Simulation summary

Crystal & Space group & System & Functional & Remark & Result & observed \\
\hline
BeZnSe$_{2}$ & Pna2$_{1}$ & Cl at the Se position (site 1 of 2), 1 in 16 & PBEsol & - & total spin magnetic moment of the cell 0.926 μ_B; largest local spin magnetic moment μ$_{spin}$ 0.118 μ_B & - \\
hafnium diboride & P-3m1 & Er at the Hf position, 1 in 18 & PBEsol & - & unit-cell parameter a 3.133 angstrom; c 3.460 angstrom; mean distance between the dopant and its 12 nearest neighbours 2.518 angstrom; change in cell volume per atom 0.716 % & - \\
La$_{3}$Pt$_{2}$ & R-3 & neutral Pt-on-La antisite (14-fold site), 30-atom cell & r2SCAN+SOC & - & density of electronic states g(E) within roughly 0.4 eV on either side of the Fermi level 0.819 states/eV per atom & - \\
(110)-oriented BaPt$_{2}$Sb$_{2}$ surface & C2/m & 4.8 Å film & HSE06 & - & density of electronic states g(E) within roughly 0.2 eV on either side of the Fermi level 0.392 states/eV per atom & - \\
Zn$_{2}$HfGeO$_{6}$ & R3 & - & LDA & doubtful & hole conductivity effective mass (directional harmonic mean) 1.313 m_0 & - \\
Zn$_{2}$Ga$_{3}$Al$_{6}$ & R-3m & neutral Ga-on-Zn antisite, 44-atom cell, from the pure elements & PBEsol & - & defect formation energy -0.01 eV & - \\
Hf2Ni3CuAl2 & P3m1 & - & HSE12s & - & density of electronic states g(E) within roughly 0.2 eV on either side of the Fermi level 0.324 states/eV per atom & - \\
(110)-oriented orthorhombic iridium monosilicide surface & - & 9.8 Å film & r2SCAN+D3(BJ) & doubtful: it includes the strain energy of another functional's geometry & γ$_{surf}$ 2.65 J/m^2 & - \\
Sc3GaO & Pm-3m & neutral Ga-on-Sc antisite, 40-atom cell & PBEsol & - & density of electronic states g(E) within roughly 0.4 eV on either side of the Fermi level 0.604 states/eV per atom & - \\
zinc-blende beryllium selenide & F-43m & Co at the Be position, 1 in 16 & PBEsol & - & ΔE$_{sub}$ 2.13 eV & - \\
antimony monophosphide & P-1 & - & rVV10 & - & mean atomic volume 26.8 Å^3/atom & - \\
alpha-trigermanium tetranitride & - & - & LDA & doubtful: it includes the strain energy of another functional's geometry & enthalpy of formation -0.46 eV atom⁻¹ & Ge3N4 (phase not stated): formation enthalpy = -65.3 kJ/mol (298 K) \\